Calculated properties

compound & space group & case & method & remark & result \\
\hline
Li3Rh4AgCd4Sn4 & P-43m & (110) surface & RPBE & on the LiRh2AgCd2Sn2 side of (110), next to Rh & activation barrier Ea for H2(ads) dissociation calculated with the RPBE functional 0.06 eV; dissociative chemisorption energy of H2 with fragments on neighbouring sites at the RPBE level -0.18 eV \\
Cs4Zn3F10 & Cmce & (111) surface & DFT-r2SCAN & - & surface formation energy 0.33 J/m² \\
Ni7Cu5 & P63 & - & DFT-r2SCAN & - & volume 10.9 Å³/atom \\
Ba16PbPt7O24 & Amm2, No. 38 & - & DFT-r2SCAN & - & calculated fundamental gap including spin–orbit effects 0.54 eV \\